Calculated properties

## rhombohedral ZnSnF₆(01-12)/rhombohedral RbSmS₂(10-14) junction
r2SCAN+rVV10 with HSE06 band edges results
remark: 4f levels left out
valence-band offset (ZnSnF₆ minus RbSmS₂): -5.88 eV
conduction-band offset (ZnSnF₆ minus RbSmS₂): -2.64 eV